{"compound": "MnCN2 (manganese carbodiimide)", "space_group": "Fdd2", "method": "r²SCAN", "mass density [g/cc]": 2.79, "decomposition energy (negative if stable) [meV per atom]": 82, "E_coh [eV/atom]": 5.33}
{"compound": "Heusler Pd2TiSn", "method": "r²SCAN", "mass density [g/cc]": 9.53, "decomposition energy (negative if stable) [meV per atom]": 25, "E_coh [eV/atom]": 4.64, "DOS at EF [per eV per atom]": 0.57}
{"compound": "PaMo6S8", "space_group": "R-3", "method": "r²SCAN", "mass density [g/cc]": 6.49, "decomposition energy (negative if stable) [meV per atom]": -51, "E_coh [eV/atom]": 5.27}
{"compound": "CoV2S4", "space_group": "C2/m", "method": "r²SCAN", "mass density [g/cc]": 4.24, "decomposition energy (negative if stable) [meV per atom]": 30, "E_coh [eV/atom]": 4.72, "DOS at EF [per eV per atom]": 0.06}
{"compound": "Li2SrAs2", "space_group": "I4/mmm", "method": "GGA-PBE", "mass density [g/cc]": 4.02, "decomposition energy (negative if stable) [meV per atom]": -9, "E_coh [eV/atom]": 3.01, "DOS at EF [per eV per atom]": 0.13}
{"compound": "K2P4O11", "space_group": "P1", "method": "r²SCAN", "mass density [g/cc]": 2.38, "E_coh [eV/atom]": 5.05}
{"compound": "Fr4Sb2S5", "space_group": "P2/c", "method": "r2SCAN+rVV10", "mass density [g/cc]": 4.90, "decomposition energy (negative if stable) [meV per atom]": 11}
{"compound": "BaAl2S4 (barium thioaluminate)", "space_group": "Cccm", "method": "r²SCAN", "mass density [g/cc]": 2.94, "decomposition energy (negative if stable) [meV per atom]": -44, "E_coh [eV/atom]": 4.74}
{"compound": "RbIO4", "space_group": "I41/a", "method": "r²SCAN", "mass density [g/cc]": 4.01, "decomposition energy (negative if stable) [meV per atom]": 93, "E_coh [eV/atom]": 2.98, "experimental value": "density 3.918 g/cm³ (tetragonal, given as specific gravity)"}
{"compound": "Ba3BiAs", "space_group": "R-3", "method": "r²SCAN", "mass density [g/cc]": 4.73, "decomposition energy (negative if stable) [meV per atom]": 62, "E_coh [eV/atom]": 3.45}
{"compound": "Rb2Mn3Se4", "space_group": "C222", "method": "r²SCAN", "mass density [g/cc]": 4.34, "decomposition energy (negative if stable) [meV per atom]": 10, "E_coh [eV/atom]": 3.57}
{"compound": "NbMn2Co4Si", "space_group": "P4/mmm", "method": "r²SCAN", "mass density [g/cc]": 8.00, "E_coh [eV/atom]": 4.87, "DOS at EF [per eV per atom]": 0.257}
{"compound": "Hf2WRe3", "space_group": "P63/mmc", "method": "GGA-PBE", "mass density [g/cc]": 17.23, "E_coh [eV/atom]": 7.79, "DOS at EF [per eV per atom]": 0.89}
{"compound": "M'-lutetium tantalate", "space_group": "P2/c", "method": "r²SCAN", "mass density [g/cc]": 9.77, "decomposition energy (negative if stable) [meV per atom]": -64, "E_coh [eV/atom]": 7.47, "experimental value": "LuTaO4 (phase not stated): density 9.75 g/cm³"}
{"compound": "Mn2FeBe3", "space_group": "P-3m1", "method": "r²SCAN", "mass density [g/cc]": 5.44, "decomposition energy (negative if stable) [meV per atom]": 53, "E_coh [eV/atom]": 3.88, "DOS at EF [per eV per atom]": 0.31}
{"compound": "Y3Bi5Se12", "space_group": "Pm", "method": "r²SCAN", "mass density [g/cc]": 6.21, "decomposition energy (negative if stable) [meV per atom]": 23, "E_coh [eV/atom]": 3.78}